Calculated properties

| compound | space group | case | theory | remark | surface energy [J m⁻²] |
|---|---|---|---|---|---|
| (100) BaGa2Ge2 surface | #139 | 8.9 Å thick | DFT-HSE06 | doubtful: it includes the strain energy of another functional's geometry | 0.5 |
| (11-20) ZrPdAg surface | #194 | 9.4 Å thick | HSE12s | doubtful: it includes the strain energy of another functional's geometry | 1.4 |
| Fe5Sn | C2/m | (010) surface, 8.2 Å film | DFT-HSE06 | doubtful: it includes the strain energy of another functional's geometry | 1.5 |
| (110) CaPtPdIn surface | #216 | 7.1 Å thick | rev-vdW-DF2 | doubtful: it includes the strain energy of another functional's geometry | 0.9 |
| (100) Ta2NbW5 surface | #139 | 11.3 Å thick | r2SCAN+SOC | doubtful: it includes the strain energy of another functional's geometry | 3.2 |
| (010) ordered Cd0.5Zn0.5O surface | #33 | 3.4 Å thick | DFT-PBEsol | doubtful: this method may have relaxed the cell to another structure than the given one | 0.8 |
| (110) WPt2Ni2 surface | #12 | 9.5 Å thick | BEEF-vdW | doubtful: it includes the strain energy of another functional's geometry | 2.5 |
| Ti2MoGe6 | C222 | (001) surface, 13.4 Å film | rMS-RPBEl | doubtful: it includes the strain energy of another functional's geometry | 1.6 |
| (100) Pd5Zn2Si surface | #55 | 13.4 Å thick | HSE12s | doubtful: it includes the strain energy of another functional's geometry | 1.3 |
| (001) ordered Hf0.5Ti0.5WO4 surface | #71 | 6.9 Å thick | BEEF-vdW | doubtful: it includes the strain energy of another functional's geometry | 0.9 |
| (11-20) ordered Na0.5Li0.5BeAs surface | #164 | 5.7 Å thick | PET-OMAD-S+D3(BJ) (machine-learned potential) | - | 1.0 |
| (100) WFe2Ni surface | #119 | 7.2 Å thick | DFT-r2SCAN | - | 2.9 |
| (100) Ba2ZnAsSb surface | #11 | 14.9 Å thick | vdW-DF3-opt2 | doubtful: it includes the strain energy of another functional's geometry | 0.4 |
| (100) HfFeP surface | #62 | 6.2 Å thick | DFT-PBEsol | - | 2.7 |
| (110) TiIrO4 surface | #109 | 9.3 Å thick | DFT-HSE06 | doubtful: it includes the strain energy of another functional's geometry | 1.4 |
| (001) lacunar spinel Ti4GaS8 surface | - | 9.8 Å thick | DFT (LDA) | doubtful: it includes the strain energy of another functional's geometry | 0.4 |
| (110) Ti2NbSn surface | #63 | 10.4 Å thick | DFT-r2SCAN | - | 1.6 |
| CoNi3Cu2 | P-3m1 | (0001) surface, 6.1 Å film | EAM (force field) | - | 1.9 |
| (110) Au5Ag4Al surface | #123 | 6.2 Å thick | DFT-PBEsol | - | 1.1 |
| (100) orthorhombic V2O5 surface | #59 | 7.1 Å thick | DFT-PBEsol | - | 0.5 |
| Zr8Sn | I4/mmm | (110) surface, 6.8 Å film | HISS | doubtful: it includes the strain energy of another functional's geometry | 1.8 |
| (010) double perovskite Ca2FeOsO6 surface | - | 8.3 Å thick | DFT-r2SCAN | - | 1.5 |
| (010) NbPd2 surface | #71 | 11.7 Å thick | DFT (LDA) | doubtful: it includes the strain energy of another functional's geometry | 2.9 |
| (11-20) RbGeO6I surface | #149 | 7.6 Å thick | DFT-PBEsol | - | 0.8 |
| VCu2 | P6/mmm | (10-10) surface, 7.2 Å film | DFT-PBEsol | - | 2.6 |
| (010) ordered NbAs0.5P0.5 surface | #44 | 15.3 Å thick | DFT-r2SCAN | - | 2.5 |
| La2NiSb | Pnma | (010) surface, 4.5 Å film | DFT-HSE06 | doubtful: it includes the strain energy of another functional's geometry | 1.0 |
| (10-10) BaCuO2 surface | #152 | 6.5 Å thick | MACE-MPA-0 (machine-learned potential) | - | 0.7 |
| (010) AgMnO2 surface | #12 | 8.6 Å thick | DFT-PBEsol | not the ground state | 1.0 |
| (100) Pb3Sn2Se2Te3 surface | #12 | 12.8 Å thick | DFT-r2SCAN | - | 0.3 |
| Gd2CoAl4Ge2 | I4/mmm | (001) surface, 9.7 Å film | DFT-r2SCAN | - | 0.9 |
| K2NaNbSe4 | I-42m | (100) surface, 12.0 Å film | DFT-r2SCAN | - | 0.2 |